Calculated properties

FePtAuCu [I-4m2] was studied in MACE-MPA-0 (machine-learned potential), where its elastic constant C44 equals 86.27 GPa, its Hill-averaged Poisson ratio equals 0.350, its aggregate compressional wave velocity VP equals 4.124 km/s, its vt (polycrystal) equals 1.982 km/s and its Debye temperature from elastic constants equals 272.3 K.

pyrochlore Pb2Ta2O7 [Fd-3m] was studied in r²SCAN, where its calculated band-gap energy equals 1.83 eV.

Within r²SCAN, LaN [Fm-3m] (lattice parameters set to ThN values) is found to have a density of states within about 0.2 eV of the Fermi energy of 0.117 states/eV per atom, a G_VRH of 78.12 GPa, a modulus of elasticity (Hill average) of 203.4 GPa, an elastic constant C11 of 298.8 GPa, an elastic constant C12 of 107.4 GPa and an elastic constant C44 of 68.20 GPa.

Within r²SCAN, PdCoPt4 [Pmmm] (lattice parameters set to PdCoNi4 values) is found to have a density of states within about 0.2 eV of the Fermi energy of 0.947 states/eV per atom, a spin polarization near EF of -10.71 % and a maximum spin magnetic moment on a single atom of 1.745 μ_B.

Within SevenNet-0 (machine-learned potential), Pb2CdS3 [I4/mmm] (+1% biaxial strain in the (110) plane) is found to have a V/N of 25.9 Å3/atom.

RhCu7 [Fm-3m] ((001) plane strained biaxially by +1%) was studied in GFN1-xTB (tight binding), where its V/N equals 13.8 Å3/atom.

Sr2PI [R-3m] (lattice parameters set to Sr2AsI values) was studied in GGA-PBEsol, where its Debye temperature from elastic constants equals 213.4 K.

Within SevenNet-l3i5 (machine-learned potential), GdCdGa [P63/mmc] is found to have a G_VRH of 27.55 GPa, a modulus of elasticity (Hill average) of 71.97 GPa, an elastic constant C11 of 122.5 GPa, an elastic constant C12 of 59.81 GPa, an elastic constant C13 of 43.84 GPa and an elastic constant C33 of 61.61 GPa.

NiZn2In [P63/mmc] was studied in PET-OMat-S (machine-learned potential), where its G_VRH equals 32.98 GPa, its modulus of elasticity (Hill average) equals 88.15 GPa, its elastic constant C11 equals 149.4 GPa, its elastic constant C12 equals 110.6 GPa, its elastic constant C13 equals 26.96 GPa and its elastic constant C33 equals 185.1 GPa.

SrHfO3 [P63/mmc] was studied in r²SCAN, where its harmonic average of the effective mass of holes over crystal directions equals 1.610 m_0.

A two-dimensional (2D) nanosheet of ordered SnSe0.5Te0.5 (under an in-plane biaxial strain of -1%) was studied in GW (G0W0 from r2SCAN), where its calculated band-gap energy equals 1.43 eV.

Within r²SCAN, FeMn3Ni3 [R3m] (ε_[0001] = -1.6%, uniaxial) is found to have a density of states within about 0.2 eV of the Fermi energy of 1.430 states/eV per atom, a strain energy per atom of 3.784 meV atom⁻¹ and a σ (uniaxial, tension positive) of -7.598 GPa.

Within r2SCAN+SOC, MnPt6In [P4/mmm] (shear strain of +5.4% between the [110] and [001] directions) is found to have a density of states within about 0.2 eV of the Fermi energy of 0.732 states/eV per atom, a maximum spin magnetic moment on a single atom of 4.031 μ_B and a max. abs. orbital moment on a single atom of 0.019 μ_B.

POI3 [Pmn21] was studied in PBEsol+D3(BJ), where its calculated minimum direct band gap equals 2.129 eV.

Within SCAN+rVV10, Hg2MgSSe2 [P-3m1] is found to have a density of states within about 0.2 eV of the Fermi energy of 0.375 states/eV per atom.

Within PET-MAD-S 1.6 (machine-learned potential), LuZr4In [Cmmm] is found to have a V/N of 23.7 Å3/atom.